First-principles data

compound; space group; case; functional; remark; result
chalcopyrite magnesium silicon arsenide; -; Ge substituting for As, substituted fraction x = 1/16; r2SCAN; -; "total spin magnetic moment of the cell 0.998 μB; maximum site-projected spin moment 0.275 μB"
Mg2Sn3O8; P63mc; Au substituting for Mg (6-fold site), 1 in 4; PBE; -; "total spin magnetic moment of the cell 1.061 μB; maximum site-projected spin moment 0.549 μB"
SnSiC2; P3m1; neutral C vacancy (site 1 of 6), 36-atom cell; BLYP; doubtful: the moment doesn't fit the electron count, so bands are partly filled on this k-mesh; "total spin magnetic moment of the cell 1.624 μB; maximum site-projected spin moment 0.397 μB"
Mg2GeHfO6; R3, no. 146; Ga substituting for Hf, substituted fraction x = 1/4; PBEsol; -; "total spin magnetic moment of the cell 1 μB; maximum site-projected spin moment 0.083 μB"
InGa2Al3Te6; -; Cd substituting for Ga in a sheet, substituted fraction x = 1/6; PBEsol; doubtful: the moment doesn't fit the electron count, so bands are partly filled on this k-mesh; "total spin magnetic moment of the cell 0.508 μB; maximum site-projected spin moment 0.110 μB"
Mg2GeSiO6; R3; neutral Mg-on-Ge antisite, 40-atom cell; mBJ; -; "total spin magnetic moment of the cell 2 μB; maximum site-projected spin moment 0.258 μB"
HfZr3O8; I-42m, no. 121; Bi substituting for Zr (site 1 of 2), 16.7% Bi substitution; SCAN; -; "total spin magnetic moment of the cell 1 μB; maximum site-projected spin moment 0.193 μB"
GeSiN2O; Cm, no. 8; Sb substituting for Si, substituted fraction x = 1/6; PBEsol; -; "total spin magnetic moment of the cell 1 μB; maximum site-projected spin moment 0.211 μB"
PbCdI4; P3m1, no. 156; In substituting for Cd, substituted fraction x = 1/4; PBE+D3(BJ); doubtful: the moment doesn't fit the electron count, so bands are partly filled on this k-mesh; "total spin magnetic moment of the cell 0.556 μB; maximum site-projected spin moment 0.164 μB"
4H-zinc sulfide; -; neutral Zn vacancy (site 2 of 2), 32-atom supercell; r2SCAN; doubtful: the moment doesn't fit the electron count, so bands are partly filled on this k-mesh; "total spin magnetic moment of the cell 1.642 μB; maximum site-projected spin moment 0.249 μB"
Co2FeSi; Fm-3m, no. 225; Mn substituting for Fe, substituted fraction x = 1/8; r2SCAN+rVV10; -; "total spin magnetic moment of the cell 46.91 μB; maximum site-projected spin moment 3.403 μB"
Ge3SiO8; Cmmm; Bi substituting for Ge (site 1 of 2), 1 in 6; PBE; doubtful; "total spin magnetic moment of the cell 0.250 μB; maximum site-projected spin moment 0.059 μB"
Ga3Al2As2Sb3; Cm; neutral Sb-on-Al antisite (next to 4 Sb), 30-atom cell; PBE+D3(BJ); -; "total spin magnetic moment of the cell 0.000 μB; maximum site-projected spin moment 0.000 μB"
YSc2N3; P-3m1; neutral Sc vacancy (site 2 of 3), 36-atom cell; optB86b-vdW; doubtful: the moment doesn't fit the electron count, so bands are partly filled on this k-mesh; "total spin magnetic moment of the cell 1.952 μB; maximum site-projected spin moment 0.194 μB"
Ba2OI2; Ibam, no. 72; P substituting for O, substituted fraction x = 1/10; r2SCAN; -; total spin magnetic moment of the cell 1 μB
TiSnS2Se2; P3m1, no. 156; neutral Se vacancy (next to 3 Ti), 24-atom supercell; rev-vdW-DF2; -; "total spin magnetic moment of the cell 1.979 μB; maximum site-projected spin moment 0.521 μB"
HfTi2Si3C6; P31m, no. 157; B substituting for C (next to 3 Si and 1 Ti), 16.7% B substitution; r2SCAN; -; "total spin magnetic moment of the cell 0.999 μB; maximum site-projected spin moment 0.268 μB"
GaAl3O6; R3, no. 146; neutral Ga vacancy, 40-atom supercell; PBE; -; "total spin magnetic moment of the cell 3.001 μB; maximum site-projected spin moment 0.411 μB"
tungsten trioxide; Pm-3m, no. 221; neutral W vacancy, 32-atom supercell; PBE; -; "total spin magnetic moment of the cell 6 μB; maximum site-projected spin moment 0.800 μB"
hafnium silicate; F-43m, no. 216; Ga substituting for Si, substituted fraction x = 1/4; MS2; -; "total spin magnetic moment of the cell 1 μB; maximum site-projected spin moment 0.109 μB"
In2Ga3AlN6; P3m1, no. 156; neutral N vacancy (site 1 of 6), 48-atom supercell; optB88-vdW; doubtful; "total spin magnetic moment of the cell 0.226 μB; maximum site-projected spin moment 0.038 μB"
bridgmanite (magnesium metasilicate); -; neutral Si vacancy, 40-atom supercell; vdW-DF-cx; -; "total spin magnetic moment of the cell 4 μB; maximum site-projected spin moment 0.436 μB"
Zn3In2Te6; P3m1; Ge substituting for In (4-fold site), 1 in 6; PBEsol; doubtful: the moment doesn't fit the electron count, so bands are partly filled on this k-mesh; "total spin magnetic moment of the cell 0.555 μB; maximum site-projected spin moment 0.070 μB"
Ba2TiMnO6; Fm-3m, no. 225; Pb substituting for Ba, substituted fraction x = 1/8; PBEsol; not the ground state; "total spin magnetic moment of the cell 12 μB; maximum site-projected spin moment 2.577 μB"
BaHgO2; R-3m, no. 166; neutral Hg vacancy, 28-atom supercell; RPBE; -; "total spin magnetic moment of the cell 2 μB; maximum site-projected spin moment 0.829 μB"
Li2TaNbO6; R-3, no. 148; Hf substituting for Nb, substituted fraction x = 1/4; PBE; doubtful: the moment doesn't fit the electron count, so bands are partly filled on this k-mesh; "total spin magnetic moment of the cell 0.543 μB; maximum site-projected spin moment 0.026 μB"
manganese sulfide; R-3m, no. 166; Sb substituting for Mn, substituted fraction x = 1/14; PBE; -; "total spin magnetic moment of the cell 4.086 μB; maximum site-projected spin moment 4.082 μB"
SnSi5; P3m1, no. 156; Sb substituting for Si (site 3 of 5), substituted fraction x = 1/20; PBEsol; doubtful; "total spin magnetic moment of the cell 0.000 μB; maximum site-projected spin moment 0.000 μB"
half-Heusler TaRuSb; -; Mn substituting for Ru, substituted fraction x = 1/8; r2SCAN; -; "total spin magnetic moment of the cell 1 μB; maximum site-projected spin moment 1.453 μB"
alpha-silicon nitride; P31c, no. 159; S substituting for N (site 4 of 4), substituted fraction x = 1/16; r2SCAN+D3(BJ); -; "total spin magnetic moment of the cell 0.922 μB; maximum site-projected spin moment 0.071 μB"
cadmium chloride; R-3m, no. 166; Sb substituting for Cd, 25% Sb substitution; PBE+D3(BJ); -; "total spin magnetic moment of the cell 1 μB; maximum site-projected spin moment 0.369 μB"
germanium nitride; I-43d, no. 220; neutral Ge vacancy, 28-atom supercell; RPBE; -; "total spin magnetic moment of the cell 4 μB; maximum site-projected spin moment 0.712 μB"